O dangling bond (backed by one Si) near the interface of SiO2 on Si(110), in the amorphous SiO₂, 5.8 Å away from interface 1 by TASK (remark: one site in one model; one charge is only metastable; the same calculation in HSE06 missed its lab check) => trap energy ET − EV for the 0/-1 transition, referenced to the Si valence band -0.36 eV